Cu at the Σ19 (331)[1-10] symmetric tilt CSL boundary in fcc Al, boundary loaded with 1.15 solute atoms per nm² by RPBE (remark: the same calculation in r2SCAN missed its lab check) => segregation energy at the most favorable segregation site, referenced to the lowest-energy bulk Al site (negative means segregation is favorable) -0.29 eV